| formula | space group | case | method | remark | result |
|---|---|---|---|---|---|
| Zr3Ti2Si3 | #193 | Nb atom occupying a Zr lattice site, 1-in-12 replacement | BLYP | doubtful: it includes the strain energy of another functional's geometry | substitution energy 0.59 eV |
| ordered Sn0.5Ge0.5O2 | #65 | - | PBEsol | doubtful | static permittivity 13.6 |
| AlBSb2 | R3m | - | rSCAN | - | density of states within about 0.4 eV of the Fermi level 0.046 states/eV per atom |
| InP3 (indium triphosphide) | #166 | As atom occupying a P lattice site, 8.33% As-doped | r2SCAN | - | lattice constant a 7.514 Å; lattice constant c 10.13 Å; mean distance from the doped site to its 2 nearest neighbours 2.321 Å; change in volume per atom 1.210 % |